Calculated properties

[RPBE + transition-state theory with a kT/h prefactor] a C dangling bond (backed by three Si) near the interface of SiO2 on the polar faces of 4H-SiC (model 4), 0.7 Å into the 4H-SiC from interface 2, the C face, (000-1), of 4H-SiC against SiO2, total charge 0, reaction: C• + H2 → C-H + H (remark: one path at one site in one model; the same calculation in HSE06 missed its lab check): log10 of the zero-point-corrected forward rate per second (at 125 °C) = 8.4, log10 of the zero-point-corrected forward rate per second (at 400 °C) = 10.5
[HSE06 + transition-state theory with a kT/h prefactor] O vacancy near an interface of the La-doped HfO2/SiO2 bilayer on Si(001), 4.8 Å into the amorphous HfO2 from interface 2, the first interface of SiO2 with HfO2, total charge 0, reaction: the O vacancy + H2 → 2 H on its cations (remark: one path at one site in one model; the reactants have a lower arrangement; not checked against measurements): log10 of the zero-point-corrected forward rate per second (at 125 °C) = 10.0, log10 of the zero-point-corrected forward rate per second (at 400 °C) = 11.4
[r²SCAN+rVV10 + transition-state theory with a kT/h prefactor] an O vacancy near the interface of monoclinic HfO2(001) on amorphous SiO2, 2.2 Å into the amorphous SiO2 from interface 1, total charge 0, reaction: among the atoms of Si-Si + HCl, a step that breaks Si-Si and Cl-H and forms Hf-Cl, Hf-O, Si-Cl, Si-O and Si-H (remark: one path at one site in one model; a more direct path may be much lower; HSE06 and r2SCAN have different tops; r2SCAN's zero-point terms may not suit the hybrids; not checked against measurements): log10 of the zero-point-corrected forward rate per second (at 125 °C) = -2.7, log10 of the zero-point-corrected forward rate per second (at 400 °C) = 3.9, log10 of the zero-point-corrected reverse rate per second (at 125 °C) = -30.2, log10 of the zero-point-corrected reverse rate per second (at 400 °C) = -12.3
[HSE06 + transition-state theory with a kT/h prefactor] near-interface Si-O bond (regular, non-defective) in the SiO2/GaN(1-100) stack, 1.3 Å into the amorphous SiO2 from interface 1, total charge 0, reaction: Si-O + HF → Si-F + H-O (remark: one path at one site in one model; an end point may not be fully relaxed; not checked against measurements): log10 of the zero-point-corrected forward rate per second (at 125 °C) = -8.0, log10 of the zero-point-corrected forward rate per second (at 400 °C) = 0.8, log10 of the zero-point-corrected reverse rate per second (at 125 °C) = 4.5, log10 of the zero-point-corrected reverse rate per second (at 400 °C) = 8.2
[HSE06 + transition-state theory with a kT/h prefactor] regular O atom near the interface of Al2O3 on cation-terminated In0.5Ga0.5As(001), 0.5 Å into the amorphous Al2O3 from interface 1, the upper cation-terminated (001) face of In0.5Ga0.5As against Al2O3, total charge +1, reaction: H in a bond of the channel → H on the interface's O (remark: one path at one site in one model; the bonds that change differ from those named; not checked against measurements): log10 of the zero-point-corrected forward rate per second (at 125 °C) = 2.8, log10 of the zero-point-corrected forward rate per second (at 400 °C) = 7.1
[HSE06 + transition-state theory with a kT/h prefactor] Si₂Ge≡Si• centre near the interface of SiO2 on Si0.75Ge0.25(110) pseudomorphically strained to Si, 0.8 Å into the Si0.75Ge0.25 from interface 2, total charge +1, reaction: Si-H + H on an anion → bare Si + H2 (remark: one path at one site in one model; the H2 is bound to the site; the reactants have a lower arrangement; this method missed its lab check): log10 of the zero-point-corrected forward rate per second (at 125 °C) = 7.8, log10 of the zero-point-corrected forward rate per second (at 400 °C) = 10.1
[r²SCAN+rVV10 + transition-state theory with a kT/h prefactor] a-Hf0.5Zr0.5O2/a-SiO2 interface with a nearby oxygen vacancy, 5.4 Å into the amorphous SiO2 from interface 1, total charge 0, reaction: Si-Si + H2 → Si-H + H-Si (remark: one path at one site in one model; not checked against measurements): log10 of the zero-point-corrected forward rate per second (at 125 °C) = -29.6, log10 of the zero-point-corrected forward rate per second (at 400 °C) = -12.0
[HSE06 + transition-state theory with a kT/h prefactor] a regular Si-Si bond near the interface of SiO2 on relaxed Si0.5Ge0.5(001), 0.7 Å into the Si0.5Ge0.5 from interface 2, total charge 0, reaction: Si-Si + H2 → Si-H + H-Si (remark: one path at one site in one model; not checked against measurements): log10 of the zero-point-corrected forward rate per second (at 125 °C) = -13.1, log10 of the zero-point-corrected forward rate per second (at 400 °C) = -2.2, log10 of the zero-point-corrected reverse rate per second (at 125 °C) = -0.7, log10 of the zero-point-corrected reverse rate per second (at 400 °C) = 5.1
[r²SCAN+rVV10 + transition-state theory with a kT/h prefactor] threefold-coordinated Si atom with one dangling bond and three O neighbours, near the interface between SiO2 and Si(001), 3.1 Å into the amorphous SiO2 from interface 1, total charge 0, reaction: Si• + HCl → Si-Cl + H (remark: one path at one site in one model; not checked against measurements): log10 of the zero-point-corrected forward rate per second (at 125 °C) = 8.4, log10 of the zero-point-corrected forward rate per second (at 400 °C) = 10.5, log10 of the zero-point-corrected reverse rate per second (at 125 °C) = 2.5, log10 of the zero-point-corrected reverse rate per second (at 400 °C) = 7.0
[RPBE + transition-state theory with a kT/h prefactor] threefold-coordinated Ge atom with one dangling bond and three O neighbours, near the interface between GeO2 and Ge(001), 3.7 Å into the amorphous GeO2 from interface 2, total charge 0, reaction: Ge-H + HCl → Ge-Cl + H2 (remark: one path at one site in one model; an end point may not be fully relaxed; the reactants have a lower arrangement; not checked against measurements): log10 of the zero-point-corrected forward rate per second (at 125 °C) = -16.7, log10 of the zero-point-corrected forward rate per second (at 400 °C) = -4.4
[HISS + transition-state theory with a kT/h prefactor] a regular Si-O bond near the interface of HfO2 on Si(001), 0.4 Å into the Si from interface 1, the upper (001) face of Si against HfO2, total charge 0, reaction: Si-O + H2O → Si-OH + H-O (remark: one path at one site in one model; the bonds that change differ from those named; not checked against measurements): log10 of the zero-point-corrected forward rate per second (at 125 °C) = -6.2, log10 of the zero-point-corrected forward rate per second (at 400 °C) = 1.8, log10 of the zero-point-corrected reverse rate per second (at 125 °C) = 2.6, log10 of the zero-point-corrected reverse rate per second (at 400 °C) = 7.1
[r²SCAN + transition-state theory with a kT/h prefactor] near-interfacial oxygen vacancy in the Al2O3/Ge(001) system, 2.5 Å into the amorphous Al2O3 from interface 1, the upper (001) face of Ge against Al2O3, total charge +1, reaction: H in the O vacancy → the vacancy + H on a nearby anion (remark: one path at one site in one model; more than one step, with one saddle converged; not checked against measurements): log10 of the zero-point-corrected forward rate per second (at 125 °C) = -20.1, log10 of the zero-point-corrected forward rate per second (at 400 °C) = -6.4, log10 of the zero-point-corrected reverse rate per second (at 125 °C) = 9.5, log10 of the zero-point-corrected reverse rate per second (at 400 °C) = 11.1